Computed values

Rb2IrO2F4 [C2/m], Se substituting for O, 1 in 8
functional: r2SCAN0
calculated highest occupied to lowest unoccupied eigenvalue gap: 2.719 eV
net spin magnetisation per cell: 4 μ_B
largest local magnetic moment (spin contribution): 0.760 μ_B

CoCNO₂H₅Cl₂ [C2/c, monoclinic]
functional: rVV10
calculated highest occupied to lowest unoccupied eigenvalue gap: 0.591 eV

tetragonal strontium titanium trioxide, point defect Ir_Ti, substitution level 1/8
functional: HISS
calculated highest occupied to lowest unoccupied eigenvalue gap: 2.072 eV
net spin magnetisation per cell: 1 μ_B
largest local magnetic moment (spin contribution): 0.588 μ_B

Mo₄S₂Se₃Te₃ [P1, triclinic], point defect Vac_Mo⁰ (next to 2 S, 1 Se and 3 Te), supercell of 24 atoms
functional: LDA
calculated highest occupied to lowest unoccupied eigenvalue gap: 0.040 eV

Ba₃NiO₄ [R-3c, rhombohedral], point defect Al_Ni, substitution level 1/4
functional: BLYP
calculated highest occupied to lowest unoccupied eigenvalue gap: 0.000 eV

rock-salt CdS [Fm-3m], Sb substituting for Cd, 12.5% Sb
functional: LDA
calculated highest occupied to lowest unoccupied eigenvalue gap: 0.000 eV

rhombohedral diarsenic tritelluride, point defect Rh_Te (6-fold site), substitution level 1/21
functional: HSE06+D3(BJ)
calculated highest occupied to lowest unoccupied eigenvalue gap: 0.000 eV

Ruddlesden–Popper Ba₃Sn₂O₇, vanadium atom occupying a Sn lattice site, substitution level 1/4
functional: N12-SX
calculated highest occupied to lowest unoccupied eigenvalue gap: 3.046 eV
net spin magnetisation per cell: 1 μ_B
largest local magnetic moment (spin contribution): 0.928 μ_B

K2FeGeTe4 [I-42m], Cu substituting for Fe, 1 in 4
functional: LDA
calculated highest occupied to lowest unoccupied eigenvalue gap: 0.000 eV

NiPtO₃ [R-3, rhombohedral], point defect Cl_O, substitution level 1/24
functional: r2SCAN0
remark: not the ground state
calculated highest occupied to lowest unoccupied eigenvalue gap: 2.844 eV
net spin magnetisation per cell: 15 μ_B
largest local magnetic moment (spin contribution): 1.773 μ_B

MgZnO₂ [P4/nmm, tetragonal], point defect Cu_Zn, substitution level 1/8
functional: RS-DDH
calculated highest occupied to lowest unoccupied eigenvalue gap: 4.121 eV
net spin magnetisation per cell: 1 μ_B
largest local magnetic moment (spin contribution): 0.760 μ_B

ZnBi₂F₁₂, ultrathin sheet
functional: PBEsol
calculated highest occupied to lowest unoccupied eigenvalue gap: 2.459 eV

Na2ZrGe2O7 [P-1], F substituting for O (site 4 of 7), 1 in 14
functional: evGW0@r2SCAN
calculated highest occupied to lowest unoccupied eigenvalue gap: 3.092 eV

Pb₂SnSSe₂ [P-3m1, trigonal]
functional: PBEsol
remark: doubtful: the k-points may have missed a band edge, or a crossing of bands
calculated highest occupied to lowest unoccupied eigenvalue gap: 0.022 eV

tellurium [P3₁21, trigonal], point defect Ca_Te, Ca doping level: 5.56%
functional: r²SCAN
calculated highest occupied to lowest unoccupied eigenvalue gap: 0.000 eV

FrRbMnF5 [Pmmm], Co substituting for Mn, 1 in 4
functional: PBEsol
calculated highest occupied to lowest unoccupied eigenvalue gap: 0.000 eV

MgC2 [P42/mnm], Se substituting for C, 1 in 32
functional: GW (G0W0@r2SCAN)
calculated highest occupied to lowest unoccupied eigenvalue gap: 1.784 eV

Cd₃In₂GeO₈ [P1, triclinic], point defect Ga_Cd (site 1 of 3), substitution level 1/6
functional: LDA
calculated highest occupied to lowest unoccupied eigenvalue gap: 0.000 eV

HgZn₂O₃ [Fdd2, orthorhombic], point defect Cd_Zn (site 1 of 3), substitution level 1/8
functional: HSE06
calculated highest occupied to lowest unoccupied eigenvalue gap: 0.834 eV

InGaAsSb [Pmn2₁, orthorhombic], point defect Ge_Ga, substitution level 1/8
functional: HSE06
calculated highest occupied to lowest unoccupied eigenvalue gap: 0.000 eV

Ga₅Al₂Sb₇ [R3m, rhombohedral], point defect Ga_Sb⁰ (site 1 of 7), supercell of 42 atoms
functional: PBEsol+D3(BJ)
calculated highest occupied to lowest unoccupied eigenvalue gap: 0.000 eV

delafossite ScCuO₂ [R-3m, rhombohedral], point defect Cd_Cu, substitution level 1/7
functional: HSE06
calculated highest occupied to lowest unoccupied eigenvalue gap: 0.000 eV

tetragonal copper cadmium germanium selenide, point defect Re_Cu, substitution level 1/8
functional: PBEsol
calculated highest occupied to lowest unoccupied eigenvalue gap: 0.000 eV

La₂OS₂ [Ibam, orthorhombic], point defect N_O, substitution level 1/6
functional: r2SCAN50
calculated highest occupied to lowest unoccupied eigenvalue gap: 4.158 eV
net spin magnetisation per cell: 1 μ_B
largest local magnetic moment (spin contribution): 0.773 μ_B